First-principles data

Crystal & Space group & Case & Functional & Remark & Electron affinity χ [eV] \\
\hline
YbH2 & Pnma & (110) surface, 8.9 Å film & r2SCAN & 4f levels left out & 1.59 \\
BiSbSeTe₂ & - & 2D sheet & HSE06 & doubtful & 4.52 \\
Sc2InN3 & - & (001) film, about 10 Å thick ({110} on the underlying cubic axes) & r2SCAN & - & 2.85 \\
CuPt-ordered Ga₂PAs & - & (112̄0)-oriented surface, 8.0 Å thick film & LDA & - & 4.23 \\
MgSnP2 & I-42d & (110) surface, 8.4 Å film & HSE06@PBE & - & 4.10 \\
Cs₂GeCl₆ & - & thin film exposing the (111) face, ~11 Å thick, outermost Cs replaced by Ag & PBEsol & - & 5.64 \\
TiSn₃S₇Se & Cm & 2D sheet, 2-layer-thick film & HSE06 & - & 5.74 \\
Mg₄ZnO₅ & Immm & (001)-oriented surface, 7.4 Å thick film & PBEsol+D3(BJ) & - & 2.70 \\